{"compound": "NaAg3Sb4Se7S", "space_group": "R3m, rhombohedral", "method": "PW91", "remark": "doubtful: it includes the strain energy of another functional's geometry", "energy of mixing ΔE_mix (reference states: Ag4Sb4Se7S and Na4Sb4Se7S, both in space group R3m) [meV/atom]": 5.182}
{"compound": "ordered NaAgSb2Se3.5S0.5", "space_group": "Cm, monoclinic", "method": "PW91", "remark": "doubtful: it includes the strain energy of another functional's geometry", "energy of mixing ΔE_mix (reference states: Ag4Sb4Se7S and Na4Sb4Se7S, both in space group R3m) [meV/atom]": 3.945}